* pristine (100) surface of TiN, full inhibitor layer of p-toluidine (bound by toluidine → C7H8N* + ½ H2), 1.78 nm² supercell, coverage of 5.6 molecules/nm²: optB88-vdW//r²SCAN+rVV10 (remark: r2SCAN+rVV10 missed its lab check on layers' densities and losses) average reaction energy per molecule -1.20 eV
* clean ruthenium (0001) surface, reaction [C8H18O3P]* + HfCl4 → Cl* + [C8H18O3P]HfCl3* at a full inhibitor layer of octylphosphonic acid (bound by OctPO3H2 → PC8H18O3* + ½ H2; 5.7 per nm²), 10 Pa gas pressure, 1.57 nm² cell: transition-state theory on r²SCAN+rVV10 (remark: not checked against measurements; a lower path may exist; from a constrained structure, not a true saddle; the final products' energy is unknown; the top may be a constrained point on the way into the layer; with estimated vibrations) log10 of the net rate per site in s⁻¹ at 150 °C, ignoring competing reactions -38.1, log10 of the net rate per site in s⁻¹ at 250 °C, ignoring competing reactions -30.9, log10 of the net rate per site in s⁻¹ at 350 °C, ignoring competing reactions -26.0
* a-HfO2 slab with 6.7 surface OH per nm², reaction [C4H9S]* + LaCp3 → C5H5* + [C4H9S]La(C5H5)2 (LaCp3 = tris(cyclopentadienyl)lanthanum) at a full inhibitor layer of butanethiol (bound by BuSH + OH* → C4H9S* + H2O; 3.3 per nm²), less one molecule per cell,, 10 Pa gas pressure, 1.19 nm² cell: transition-state theory on optB88-vdW//r²SCAN+rVV10 (remark: not checked against measurements; no saddle was found; one patch of a glass that a learned potential made; the products lie above the transition state; with estimated vibrations) log10 of the net rate per site in s⁻¹ at 150 °C, ignoring competing reactions -23.4, log10 of the net rate per site in s⁻¹ at 250 °C, ignoring competing reactions -14.9, log10 of the net rate per site in s⁻¹ at 350 °C, ignoring competing reactions -10.7
* Si(100)-(2×1), with one H on each dimer atom, carrying the product of Mo(MeCp)(CO)2(NO) → Mo(MeCp)(CO)(NO)* + CO, reaction MoH(MeCp)(CO)(NO)* + H2 → MoH2(CO)(NO)* + MeCpH, 10 Pa gas pressure, 1.18 nm² cell: transition-state theory on r²SCAN+rVV10 (remark: not checked against measurements; other bonds change too) Arrhenius activation energy for product desorption into the gas phase at 250 °C 1.74 eV, log₁₀ of the Arrhenius prefactor for desorption of the gaseous reaction product, in s⁻¹, at 250 °C 18.1, log10(k_des/s⁻¹) of the gaseous product at 250 °C 1.4
* clean tungsten (110) surface, H2O adsorbed on a full inhibitor layer of 1-hexyne (bound by BuCCH → C6H9* + ½ H2; 5.4 per nm²), 1.48 nm² surface unit cell: optB88-vdW//r²SCAN+rVV10 (remark: r2SCAN+rVV10 missed its lab check on layers' densities and losses) adsorption energy for molecular (undissociated) adsorption, negative if favourable -0.39 eV
* β-Si3N4(0001) with 6.0 OH and 6.0 NH per nm², carrying the product of O-H* + MoCp2H2 → O-MoH(C5H5)2* + H2, reaction MoH(C5H5)2* + H2 → MoH2(C5H5)2* + H* (with that H on an atom that held the fragment, and then MoC10H12 leaves to the gas), 1.50 nm² cell: rev-vdW-DF2//r²SCAN+rVV10 (remark: not checked against measurements; the slab has a lower form) surface reaction barrier starting from the adsorbed state 1.31 eV, E_TS − E(separated reactants) 1.23 eV, final-state energy with products adsorbed, relative to reactants at infinite separation -0.30 eV, energy of the separated products relative to the separated reactants 0.53 eV, ΔE_des (gaseous product) 0.83 eV
* clean rhodium (111) surface, reaction [C6H6N]* + Ru(tmm)(CO)3 → [C6H6N]Ru(tmm)(CO)2* + CO (Ru(tmm)(CO)3 = tricarbonyl(trimethylenemethane)ruthenium) at a full inhibitor layer of aniline (bound by aniline → C6H6N* + ½ H2; 3.0 per nm²), 10 Pa gas pressure, 0.99 nm² cell: transition-state theory on optB88-vdW//r²SCAN+rVV10 (remark: not checked against measurements; an unconfirmed saddle; its electronic state is in doubt; r2SCAN+rVV10's magnetism here may be an artefact; with estimated vibrations) log10 k_fwd (k_fwd in s⁻¹, adsorbed reactant) at 250 °C -4.9
* clean molybdenum (110) surface, reaction MoF6 → MoF4* + F* + F* at a full inhibitor layer of butanethiol (bound by BuSH → C4H9S* + ½ H2; 5.9 per nm²), less one molecule per cell,, 10 Pa gas pressure, 1.54 nm² cell: transition-state theory on r²SCAN+rVV10 (remark: not checked against measurements; from a constrained structure, not a true saddle; the inhibitors move aside, over an unknown barrier; with estimated vibrations) log10(k_rev/s⁻¹) at 400 °C 5.1, log10 of the reactive uptake coefficient at 400 °C 0.0
* amorphous MoO3 with 4.1 OH per nm² (a model of molybdenum's native oxide), carrying the product of Ru(chd)(CO)3 → Ru(chd)(CO)2* + CO, reaction Ru(chd)(CO)2* + H2 → RuH(chd)(CO)2* + H* (with that H on an atom that held the fragment), 10 Pa gas pressure, 1.46 nm² cell: transition-state theory on optB88-vdW//r²SCAN+rVV10 (remark: not checked against measurements; a spin crossing wasn't calculated; one patch of a glass that a learned potential made; the precursor's own reaction is doubtful) Arrhenius activation energy of the reaction from the adsorbed state at 250 °C 0.87 eV, log10 k_fwd (k_fwd in s⁻¹, adsorbed reactant) at 250 °C 3.4, log10(k_rev/s⁻¹) at 250 °C 2.0, log10 of the forward rate per site in s⁻¹ at 250 °C, ignoring the reverse reaction -5.2
* clean copper (111) surface, reaction [C6H6N]* + TiI4 → I* + [C6H6N]TiI3 at a full inhibitor layer of aniline (bound by aniline → C6H6N* + ½ H2; 5.4 per nm²), less one molecule per cell,, 1.48 nm² surface unit cell: rev-vdW-DF2//r²SCAN+rVV10 (remark: not checked against measurements; a lower path may exist; from a constrained structure, not a true saddle) E_TS − E(separated reactants) 2.12 eV, surface reaction barrier starting from the adsorbed state 2.56 eV
* clean cobalt (0001) surface, reaction C2H5O* → C2H5* + O* at a full inhibitor layer of ethanol (bound by EtOH → C2H5O* + ½ H2; 5.4 per nm²), 1.47 nm² surface unit cell: r²SCAN+rVV10 Bader partial charge on the reacting Co atom in the transition-state structure 0.23 e, Bader partial charge on the reacting C atom in the transition-state structure 0.01 e, Bader partial charge on the reacting O atom in the transition-state structure -0.99 e
* a-SiO2 slab with 4.1 surface OH per nm², reaction C7H5O2* + H* → PhCOOH at a full inhibitor layer of benzoic acid (bound by PhCOOH + OH* → C7H5O2* + H2O; 3.4 per nm²), 1.45 nm² surface unit cell: HSE06-D3(BJ)//r²SCAN+rVV10 (remark: r2SCAN+rVV10 missed its lab check on layers' densities and losses; one patch of a glass that a learned potential made; the slab has a lower form) ΔE_rxn to the adsorbed products 0.95 eV, reaction energy including product desorption 1.83 eV, ΔE_des (gaseous product) 0.88 eV
* non-crystalline RuO2 skin on Ru(0001) carrying 3.8 OH groups per nm² (native oxide of ruthenium, modelled), reaction C5H7O2* + H2 → Hacac + H* at a full inhibitor layer of acetylacetone (enol) (bound by Hacac + OH* → C5H7O2* + H2O; 2.5 per nm²), 10 Pa gas pressure, 1.57 nm² cell: transition-state theory on optB88-vdW//r²SCAN+rVV10 (remark: r2SCAN+rVV10 missed its lab check on layers' densities and losses; its electronic state is in doubt; may be too slow, as its settled product isn't used; one patch of a glass that a learned potential made; the loss may only thin the layer) log10 of the net rate per site in s⁻¹ at 150 °C, ignoring competing reactions -14.4, log10 of the net rate per site in s⁻¹ at 250 °C, ignoring competing reactions -10.0, log10 of the net rate per site in s⁻¹ at 350 °C, ignoring competing reactions -7.0, log10 of the net rate per site in s⁻¹ at 450 °C, ignoring competing reactions -5.0
* amorphous WO3 with 4.1 OH per nm² (a model of tungsten's native oxide), carrying the product of MoO2(acac)2 → MoO2(acac)* + acac*, H2 adsorbed, 10 Pa gas pressure, 1.46 nm² cell: transition-state theory on HSE06-D3(BJ)//r²SCAN+rVV10 (remark: not checked against measurements; one patch of a glass that a learned potential made; the precursor's own reaction is doubtful) log10 of the equilibrium fractional coverage by the intact molecule at 250 °C, ignoring reactions -7.4
* (0001) surface of wurtzite CoO bearing 5.7 bridging OH groups per square nanometre, representing cobalt native oxide, reaction O-H* + MoO2Cl2 → O-MoO2Cl* + HCl at a full inhibitor layer of acetylacetone (enol) (bound by Hacac + OH* → C5H7O2* + H2O; 2.8 per nm²), 10 Pa gas pressure, 1.40 nm² cell: transition-state theory on optB88-vdW//r²SCAN+rVV10 (remark: not checked against measurements; from a constrained structure, not a true saddle; the top may be a constrained point on the way into the layer; the true top may be higher; this method nearly closes the oxide's gap; with estimated vibrations) Arrhenius activation energy of the reaction from the adsorbed state at 400 °C 1.72 eV, log10 k_fwd (k_fwd in s⁻¹, adsorbed reactant) at 400 °C -0.5, log10 of the reactive uptake coefficient at 400 °C -0.2
* Cu2O(100) with 5.6 bridging OH per nm² (a model of copper's native oxide), carrying the product of O-H* + CoCp2 → O-Co(C5H5)* + CpH, H2 adsorbed, 1.43 nm² cell, gas at 10 Pa: transition-state theory on rev-vdW-DF2//r²SCAN+rVV10 (remark: not checked against measurements; a bond of the adsorbed molecule is much longer than in the gas; the precursor's own reaction is doubtful) log10 of the equilibrium fractional coverage by the intact molecule at 250 °C, ignoring reactions -8.2
* bare CoSi2(111), ending in a Si-Co-Si trilayer, reaction [C6H5N]H* + Hf(NMe2)4 → [C6H5N]Hf(NMe2)3* + HNMe2 (Hf(NMe2)4 = tetrakis(dimethylamido)hafnium) at a full inhibitor layer of aniline (bound by aniline → C6H6N* + H*; 3.6 per nm²), less one molecule per cell,, 1.10 nm² cell, gas at 10 Pa: transition-state theory on r²SCAN+rVV10 (remark: not checked against measurements; an unconfirmed saddle; the true top may be higher; with estimated vibrations) log10 of the net rate per site in s⁻¹ at 150 °C, ignoring competing reactions -3.7, log10 of the net rate per site in s⁻¹ at 250 °C, ignoring competing reactions -4.5, log10 of the net rate per site in s⁻¹ at 350 °C, ignoring competing reactions -5.0
* a-Al2O3 slab with 7.2 surface OH per nm², reaction Si2H6 → SiH2(SiH3)* + H* (with one of the surface's OH pulled off it and onto the Si, so that the unit has no bond to the surface), 1.11 nm² surface unit cell: rev-vdW-DF2//r²SCAN+rVV10 (remark: r2SCAN+rVV10 missed its lab check on barriers; a lower path may exist; includes a surface proton's move; one patch of a glass that a learned potential made; the saddle may be that of another motion; the slab has a lower form) surface reaction barrier starting from the adsorbed state 1.43 eV
* bare cubic TaN(100), distorted, (ethylcyclopentadienyl)(pyrrolyl)ruthenium adsorbed, 1.54 nm² cell: RPBE//r²SCAN+rVV10 (remark: not checked against measurements; a structure isn't fully relaxed; its electronic state is in doubt; the adsorbed molecule has a nearly broken bond; the ideal slab's distortion is peculiar to this cell) adsorption energy for molecular (undissociated) adsorption, negative if favourable -0.64 eV
* clean platinum (111) surface, H2 adsorbed on a full inhibitor layer of 3-hexyne (bound by hexyne → C6H9* + ½ H2; 3.0 per nm²), 10 Pa gas pressure, 1.67 nm² cell: transition-state theory on rev-vdW-DF2//r²SCAN+rVV10 (remark: r2SCAN+rVV10 missed its lab check on layers' densities and losses) log10 of the equilibrium fractional coverage by the intact molecule at 250 °C, ignoring reactions -7.1
* bare C54-TiSi2(001), MoO2Cl2 adsorbed on a full inhibitor layer of bis(dimethylamino)dimethylsilane (bound by SiMe2(NMe2)2 → SiC4H12N* + C2H6N*; 1.3 per nm²), less one molecule per cell,, 1.57 nm² cell: r²SCAN+rVV10 (remark: not checked against measurements; the slab has a lower form) adsorption energy for molecular (undissociated) adsorption, negative if favourable -5.18 eV
* Cl/Si(100)-(2×1) (1 Cl per dimer atom) vs a-SiO2 (OH density 4.1 nm⁻²), initial uptake of MoOCl4 with no inhibitor, under 10 Pa of precursor: transition-state theory on HSE06-D3(BJ)//r²SCAN+rVV10 (no better than guessing on published processes) (remark: r2SCAN+rVV10 missed its lab check on sticking probabilities; first steps on ideal surfaces, not a film's selectivity; one patch of a glass that a learned potential made; the limits are for a further step that takes 1 s or no time; the slab has a lower form; this approach missed its lab check on selectivity; uptake on Cl-terminated Si may be too low) lower bound of the common logarithm of the Cl-terminated Si to SiO2 uptake-rate ratio at T = 250 °C -17.4, lower bound of the common logarithm of the Cl-terminated Si to SiO2 uptake-rate ratio at T = 400 °C -16.1, lower bound of the common logarithm of the Cl-terminated Si to SiO2 uptake-rate ratio at T = 550 °C -15.2, upper limit of the log10 uptake rate ratio, Cl-terminated Si vs. SiO2, at 250 °C -10.6, upper limit of the log10 uptake rate ratio, Cl-terminated Si vs. SiO2, at 400 °C -8.2, upper limit of the log10 uptake rate ratio, Cl-terminated Si vs. SiO2, at 550 °C -6.7
* NH2/OH/NH-terminated amorphous Si2N2O (1.7, 3.4 and 3.4 groups/nm², respectively), reaction N-H* + Ru(dmbd)(CO)3 → N-Ru(CO)3(dmbd·H)* (Ru(dmbd)(CO)3 = tricarbonyl(2,3-dimethylbutadiene)ruthenium), 1.18 nm² surface unit cell: ωB97M-V//r²SCAN+rVV10 (remark: not checked against measurements; its edge-sharing tetrahedra may be unusually reactive; one patch of a glass that a learned potential made; the slab has a lower form) final-state energy with products adsorbed, relative to reactants at infinite separation 0.72 eV